formula, symmetry, system, functional, remark, ΔE_sub [eV]
La2ScRh4Ge3, C222, "As substituting for Ge (5-fold site), 1 in 9", PBEsol, -, -0.29
Sn2GeSi2, P-1, "substitutional In impurity at the Ge site, site fraction 1/6", r²SCAN, -, 0.29
Ta4V2Si5, C2/c, "Sb substituting for Si (next to 3 Si, 5 Ta and 2 V), 1 in 20", BEEF-vdW, doubtful: it includes the strain energy of another functional's geometry, 2.39
BaSe3 (barium selenide), P21212, "substitutional P impurity at the Se site (site 2 of 3), site fraction 1/24", PET-MAD-S 1.6+D3(BJ) (machine-learned potential), -, 1.50
La4Ge2As, I-42d, "substitutional Ga impurity at the Ge site, site fraction 1/8", LDA, doubtful: it includes the strain energy of another functional's geometry, 0.84
ScSbSe2Te, P1, "substitutional Sn impurity at the Sb site (next to 6 Se), site fraction 1/6", PET-OMat-S+D3(BJ) (machine-learned potential), -, -0.39
Ta5VSn2 intermetallic, P-4m2, "substitutional In impurity at the Sn site, site fraction 1/8", PBEsol, -, 0.82
stannite Cu2CdGeSe4, -, "substitutional Li impurity at the Cd site, site fraction 1/4", LAK, doubtful: it includes the strain energy of another functional's geometry, -0.76